DFT results

Cs3Pb2F11 in I4/mmm by the learned potential PET-MAD, at its own relaxed structure and not DFT's → volume in a learned potential, at its own relaxed structure 22.86 Å³ per atom, formation energy in a learned potential, at its own relaxed structures -2.567 eV per atom, energy above rivals in a learned potential, at its own relaxed structures 10 meV per atom
BiCu2O4 in I4_1/a by r2SCAN+rVV10 → shear modulus 49 GPa, Young's modulus 133 GPa
Hf2CCl2 in P-3m1 by r2SCAN+rVV10 → exfoliation energy 17.9 meV/Å²
LaEuO2Se in Cmcm by DFT (r2SCAN) → size of the spin polarisation at Fermi level 0.0 %